Computed values

[HSE06 hybrid DFT] an O vacancy near the interface of Al2O3 on As-terminated GaAs(001), 2.5 Å into the amorphous Al2O3 from interface 1, the upper As-terminated (001) face of GaAs against Al2O3, at a site bonded to 3 Al (remark: one site in one model; one charge is only metastable; a lower structure may be missing; this method missed its lab check): +2/+1 trap level above the GaAs valence band edge = -0.31 eV, CTL (+2/+1) depth below the GaAs CBM = 1.56 eV, (+2/+1) charge transition level above the VBM of amorphous Al₂O₃ = 3.63 eV, thermodynamic transition level (+2/+1), energy below the conduction band minimum of amorphous Al₂O₃ = 1.81 eV, +2/0 trap level above the GaAs valence band edge = -0.50 eV, CTL (+2/0) depth below the GaAs CBM = 1.75 eV